Computed values

Task: estimate the r2SCAN meta-GGA result for Sc5Al [P2_1/m, no. 11].
Answer: K0 63 GPa

Task: estimate the r2SCAN+U result for MnSnO3 [R3c, no. 161].
Answer: K0 180 GPa
As measured, MnSnO3 (perovskite structure, Pnma) has a bulk modulus of 196 GPa (powder, isothermal, zero-pressure value from 7-20 GPa data, derivative assumed 4, static compression).

Task: estimate the r2SCAN meta-GGA result for Li3Ca2Ni3N3 [P2/m, no. 10].
Answer: modulus of rigidity 38 GPa and elastic modulus (E) 99 GPa

Task: estimate the r2SCAN meta-GGA result for the HfZrO4 (1 0 -2) surface [P2_1, no. 4].
Answer: surface formation energy 1.50 J m⁻²

Task: estimate the r2SCAN meta-GGA result for YZr4O9 [P1, no. 1] (remark: the magnetic order is undecided).
Answer: total magnetic moment per atom 0.07 μ_B/atom

Task: estimate the r2SCAN meta-GGA result for the KLiBeF4 (11-20) surface [P6_3, no. 173].
Answer: E_vac − E_VBM 8.36 eV

Q: What does r2SCAN+rVV10 give for Cs4SrSn3Se9 [R3, no. 146]?
A: The calculated density is 4.72 g cm⁻³, the decomposition energy ΔEd (compound minus competing phases) is -14 meV per atom and the crystal binding energy relative to isolated atoms is 3.50 eV per atom.

Task: estimate the G0W0 with spin-orbit coupling result for Sr2MgTeO6 [C2/m, no. 12].
Answer: computed bandgap 5.61 eV

Task: estimate the r2SCAN+U result for 2H-CsNiF3.
Answer: computed minimum vertical gap between the valence and conduction bands 5.17 eV

Q: What does r2SCAN meta-GGA give for Si2C2H3Cl5 [P-1]?
A: The formation energy is -0.85 eV per atom.

Q: What does r2SCAN+rVV10 give for orthorhombic Bi2SiO5 [Cmc2_1, no. 36]?
A: The modulus of rigidity is 53 GPa and the elastic modulus (E) is 133 GPa.

Task: estimate the HSE06 hybrid DFT result for YCr(BO3)2 [R-3].
Answer: computed bandgap 5.16 eV